Formula  Space group  Case  Functional  Remark  Result
LaRh₂NiGa₄  R3̄m  -  HSE06  -  calculated bandgap 0.00 eV
In₂GaTeSe₂  Cm  -  r²SCAN+D3(BJ)  -  orientationally averaged effective hole mass (harmonic average) 0.222 m_0
WRh (101) surface  P4/mmm  d_slab = 4.5 Å  PBEsol  -  electronic density of states near the Fermi level (within about 0.2 eV) 1.062 states/eV per atom
TiVO4  Imm2  (010) surface, 9.4 Å film  PBEsol  -  electron work function 4.47 eV
IrRh₂ (001) surface  I4₁/amd  d_slab = 22.8 Å  r²SCAN+SOC  doubtful: it includes the strain energy of another functional's geometry  E_surf 2.98 J/m²
K₂H₂Co₃V₂O₁₀  C2/m  N_O center (site 4 of 4), 1 out of 20  PBEsol  -  electronic density of states near the Fermi level (within about 0.4 eV) 0.430 states/eV per atom; spin polarisation of the electronic states near the Fermi level -66.63 %; total spin magnetic moment of the cell 18.89 Bohr magnetons; largest single-site spin moment (m_max) 2.570 Bohr magnetons
LaCO (010) surface  C2/m  d_slab = 4.0 Å  PET-OMAD-S (machine-learned potential)  -  E_surf 0.58 J/m²
Ag₂Pd₄Al  P1  -  revTPSS  -  electronic density of states near the Fermi level (within about 0.4 eV) 0.443 states/eV per atom